Calculated properties

Ir2LaGe2 (I4/mmm, no. 139) / DFT-PBEsol / calculated density 12.14 g cm⁻³ / Fermi-level density of states 0.38 per eV per atom
RuLaN2 (P4/mmm, no. 123) / DFT-PBEsol / calculated density 8.17 g cm⁻³ / Fermi-level density of states 0.49 per eV per atom
BeIrLaH2 (P6_3/mmc, no. 194) / DFT-r2SCAN / calculated density 8.58 g cm⁻³ / energy relative to competing phases 107 meV per atom / E_coh per atom 4.49 eV/atom / Fermi-level density of states 0.40 per eV per atom
Nb2BiNaS4 (R-3m, no. 166) / DFT (LDA) / calculated density 6.01 g cm⁻³ / Fermi-level density of states 0.10 per eV per atom
CaK2SiO4 (I-4, no. 82) / DFT (LDA) / calculated density 2.81 g cm⁻³
Au2RbP (P-3m1, no. 164) / r2SCAN+rVV10 / calculated density 7.18 g cm⁻³ / energy relative to competing phases 235 meV per atom / E_coh per atom 3.18 eV/atom
LiNH2 (Pnma) / r2SCAN+D3 / calculated density 1.16 g cm⁻³ [expt.: LiNH2 (tetragonal, I-4): density 1.178 g/cm³]
ScCuBaSeS2 (Cmcm, no. 63) / DFT-r2SCAN / calculated density 4.76 g cm⁻³ / energy relative to competing phases 27 meV per atom / E_coh per atom 4.88 eV/atom
WTeO5 (P21) / DFT-r2SCAN / calculated density 5.97 g cm⁻³ / energy relative to competing phases 24 meV per atom / E_coh per atom 5.24 eV/atom
CrNaCs2Cl6 (Fm-3m, no. 225) / r2SCAN+rVV10 / calculated density 3.46 g cm⁻³ / energy relative to competing phases -16 meV per atom / E_coh per atom 3.52 eV/atom
AlHgS2 (C2/m, no. 12) / r2SCAN+D4 / calculated density 5.13 g cm⁻³ / energy relative to competing phases 24 meV per atom
Y2PaCH4 (R3m, no. 160) / DFT-r2SCAN / calculated density 6.84 g cm⁻³ / energy relative to competing phases 43 meV per atom / E_coh per atom 4.65 eV/atom / Fermi-level density of states 0.30 per eV per atom
Ti2ZrS6 (C2/m, no. 12) / r2SCAN+rVV10 / calculated density 3.42 g cm⁻³ / energy relative to competing phases 14 meV per atom / E_coh per atom 5.40 eV/atom
GaLiGeS4 (I-4, no. 82) / r2SCAN+rVV10 / calculated density 3.07 g cm⁻³ / energy relative to competing phases 0 meV per atom / E_coh per atom 3.85 eV/atom
Ti2HgSrO6 (R3, no. 146) / DFT-r2SCAN / calculated density 6.80 g cm⁻³ / energy relative to competing phases 47 meV per atom / E_coh per atom 5.63 eV/atom
SnHg2Dy2 (P4/mbm, no. 127) / DFT-r2SCAN / calculated density 11.09 g cm⁻³ / Fermi-level density of states 0.376 per eV per atom